compound & space group & system & method & calculated electronic band gap [eV] \\
\hline
orthorhombic ordered Ge1.5Si1.5N4 & Imm2 & (001) in-plane biaxial strain of +3%, no out-of-plane cell relaxation & PBE0@PBE & 3.86 \\